DFT results

Compound & Space group & Theory & Remark & Density of states within about 0.2 eV of the Fermi level [states/eV per atom] \\
\hline
tetragonal Ba₃In₂Zn & P4/mmm, no. 123 & HSE06 & doubtful & 0.673 \\